Calculated properties

We ran HSE06@PBE on SnSiO4 (P2) and found that its calculated minimum vertical band gap is 4.559 eV.

When MoSeTe (#186) (+0.8% (0001) biaxial strain) is calculated with DFT-LDA, the atomic volume is 21.8 Å³ per atom.

We ran DFT (PBE) on ordered Ta0.5Nb0.5N (#25) (remark: doubtful: it includes the strain energy of another functional's geometry) and found that its ΔHf is -1.15 eV atom⁻¹.

When gallium nitride is calculated with PBE0@PBE, the calculated minimum vertical band gap is 4.066 eV. As measured, it has a band gap of 3.42 eV (wurtzite).